First-principles data

compound  space group  theory  average volume per atom [Å³ per atom]
NaMn3(CO3)4  R32  r2SCAN+U  10.7
Ca2Pt2Al  C2/c  r²SCAN  21.3